a-HfO2 with an OH site density of 6.7 sites/nm², reaction O-H* + Si(nPr)Cl3 → O-Si(nPr)Cl2* + HCl (Si(nPr)Cl3 = trichloro(propyl)silane), 10 Pa gas pressure, 1.19 nm² cell by transition-state theory on rev-vdW-DF2//r2SCAN+rVV10 (remark: this method missed its lab check on sticking probabilities; a higher saddle may lie on the way; includes a rearrangement of the surface; one patch of a glass that a learned potential made; other bonds change too; the saddle may be that of another motion) -> Arrhenius activation energy of the reaction from the adsorbed state at 250 °C 0.37 eV, log10 of the forward rate constant from the adsorbed state (s⁻¹) at 250 °C 9.6